Computed values

formula, method, smallest direct quasiparticle gap from G0W0 on top of r2SCAN [eV], difference between the direct and fundamental band gaps (G0W0 from r2SCAN) [eV], measured
beta-Ga2O3, G0W0 from r²SCAN, 4.92, 0.08, "smallest direct gap = 4.9 eV (β, ARPES)"